Simulation summary

tetragonal Mn4 Nb5 W1 (space group No. 123) / DFT-PBEsol (remark: without LO-TO splitting) / maximum zone-center phonon frequency (no LO-TO splitting) 287 cm-1
monoclinic Ca2 Ir2 La3 (space group No. 12) / SevenNet-0 (machine-learned potential) (remark: without LO-TO splitting) / maximum zone-center phonon frequency (no LO-TO splitting) 163 cm-1
tetragonal Ag1 Hf1 Zr2 (space group No. 123) / SevenNet-0 (machine-learned potential) (remark: doubtful: it relaxed to a cell whose proportions differ from the given one's by over 8%; without LO-TO splitting) / maximum zone-center phonon frequency (no LO-TO splitting) 149 cm-1
orthorhombic As2 Ga2 In1 Sb1 (space group No. 44) / MACE-MPA-0 (machine-learned potential) (remark: without LO-TO splitting) / maximum zone-center phonon frequency (no LO-TO splitting) 233 cm-1
tetragonal ordered Mg1.5Zn0.5Au (space group No. 123) / SevenNet-0 (machine-learned potential) (remark: without LO-TO splitting) / maximum zone-center phonon frequency (no LO-TO splitting) 230 cm-1
hexagonal Al1 C2 Cr4 Ge1 (space group No. 187) / DFT-PBEsol (remark: without LO-TO splitting) / maximum zone-center phonon frequency (no LO-TO splitting) 693 cm-1
trigonal La2 P1 Pt2 Sb1 (space group No. 156) / PET-OMat-S (machine-learned potential) (remark: without LO-TO splitting) / maximum zone-center phonon frequency (no LO-TO splitting) 203 cm-1
Sc3PdGa2 (space group P4/mmm) / DFT-PBEsol (remark: without LO-TO splitting) / maximum zone-center phonon frequency (no LO-TO splitting) 255 cm-1
tetragonal Ga2 Ge1 Mg1 N4 (space group No. 121) / DFT-PBEsol (remark: without LO-TO splitting) / maximum zone-center phonon frequency (no LO-TO splitting) 708 cm-1
tetragonal ordered Cd0.8Zn0.2Te (space group No. 82) / Stillinger-Weber (force field) (remark: without LO-TO splitting) / maximum zone-center phonon frequency (no LO-TO splitting) 251 cm-1
orthorhombic Mn1 Ni5 (space group No. 65) / MACE-MPA-0 (machine-learned potential) (remark: without LO-TO splitting) / maximum zone-center phonon frequency (no LO-TO splitting) 251 cm-1
orthorhombic Ge1 Rh5 Sc6 (space group No. 71) / DFT-PBEsol (remark: without LO-TO splitting) / maximum zone-center phonon frequency (no LO-TO splitting) 302 cm-1